Formula; Symmetry; Functional; Result
TaSn2; Fddd; Eliashberg theory (on r²SCAN's linear response, with PBEsol's spin-orbit correction); "ξ_0 (clean limit, r2SCAN + any SOC correction) 64 nm; r2SCAN λ⟨ω²⟩ with spin-orbit correction where applied 101 meV²; Allen–Dynes logarithmic average frequency 8.6 meV"
ZrTa2C3; Immm; Eliashberg theory (on r²SCAN's linear response, with PBEsol's spin-orbit correction); "ξ_0 (clean limit, r2SCAN + any SOC correction) 99 nm; r2SCAN λ⟨ω²⟩ with spin-orbit correction where applied 1224 meV²; Allen-Dynes logarithmic average frequency ω_ln (r2SCAN, any SOC correction included) 24.4 meV"
Nb6PdPt; Pm-3, No. 200; Eliashberg theory (on r²SCAN's linear response, with PBEsol's spin-orbit correction); "ξ_0 (clean limit, r2SCAN + any SOC correction) 11 nm; r2SCAN λ⟨ω²⟩ with spin-orbit correction where applied 321 meV²; Allen-Dynes logarithmic average frequency ω_ln (r2SCAN, any SOC correction included) 14.4 meV"
Sn2S3; P-3m1; Eliashberg theory (on r²SCAN's linear response, with PBEsol's spin-orbit correction); "ξ_0 (clean limit, r2SCAN + any SOC correction) 542 nm; r2SCAN λ⟨ω²⟩ with spin-orbit correction where applied 113 meV²; Allen-Dynes logarithmic average frequency ω_ln (r2SCAN, any SOC correction included) 7.7 meV"
Ta4N5; I4/m, No. 87; Eliashberg theory (on r²SCAN's linear response, with PBEsol's spin-orbit correction); "ξ_0 (clean limit, r2SCAN + any SOC correction) 34 nm; r2SCAN λ⟨ω²⟩ with spin-orbit correction where applied 850 meV²; Allen–Dynes logarithmic average frequency 9.5 meV"